First-principles data

formula  space group  case  method  remark  Fermi contact term for ⁶⁹Ga [MHz]  axial hyperfine coupling constant b of ⁶⁹Ga (with A∥ = a + 2b) [MHz]
zincblende GaP  F-43m, no. 216  Si–vacancy defect pair (Si_Ga–V_P), charge +1, spin 1/2, about Cs symmetry, nucleus: Ga with 4 P at 2.35 to 2.39 Å, 3.9 Å from the atom with the most spin  r²SCAN on HSE06 geometries  this charge is never the stable one; the isotropic part lacks core polarization; in a test radical the isotropic part was over 25% off the all-electron value  68.1  6.42
β-Ga2O3  -  Fe–Zr defect pair (Fe_Ga–Zr_Ga), charge +1, spin 5/2, on the Ga site with 6 O at a mean 2.00 Å and the Ga site with 6 O at a mean 2.00 Å, about C1 symmetry, nucleus: Ga with 4 O at 1.83 to 1.86 Å, 3.29 Å from the atom with the most spin  DD-PBE0 on HSE06 geometries  the isotropic part lacks core polarization  5.25  0.82